Computed values

| compound | space group | case | theory | remark | surface energy σ [J/m2] |
|---|---|---|---|---|---|
| VReSi4 | P6422 | (11-22)-oriented surface | DFT (r2SCAN) | - | 1.9 |
| Bi2MgO4 | P42/mbc | (110)-oriented surface | DFT (r2SCAN) | - | 0.4 |
| MnSn3O8 | P2/c | (211)-oriented surface | r2SCAN+rVV10 | - | 1.8 |
| Hf9Ta7N24 | P2 | (011)-oriented surface | DFT (r2SCAN) | - | 1.7 |
| Ba24IrSb7(BO3)8 | P-3m1 | (10-12)-oriented surface | DFT (r2SCAN) | - | 0.8 |
| NdBCTe | Cmce | (100)-oriented surface | r2SCAN+rVV10 | - | 0.2 |
| TlTa2S4 | Pmc21 | (100)-oriented surface, alt. termination | DFT (r2SCAN) | - | 0.3 |
| MnRhGe | Ima2 | (121)-oriented surface | DFT (r2SCAN) | - | 1.6 |
| BiRhS | P213 | (100)-oriented surface | DFT (r2SCAN) | - | 0.9 |
| AgAsSe | Pnma | (100)-oriented surface | r2SCAN+rVV10 | - | 0.4 |
| ordered Cd0.75Zn0.25Te | P3m1 | (11-21)-oriented surface | r2SCAN+rVV10 | - | 0.4 |
| HfNb8WC8H2 | Cm | (20-3)-oriented surface | DFT (r2SCAN) | - | 2.1 |
| MgNi3Cu2 | R3m | (21-31) surface | DFT (r2SCAN) | - | 1.8 |
| MgZnBeTe3 | P1 | (1-10) surface | DFT (r2SCAN) | - | 0.4 |
| ordered TlGa0.5Al0.5Te2 | I-42m | (110)-oriented surface | r2SCAN+rVV10 | may be polar | 0.6 |
| Sr2Ca2GeTe2 | Fdd2 | (101)-oriented surface | r2SCAN+rVV10 | may be polar | 0.8 |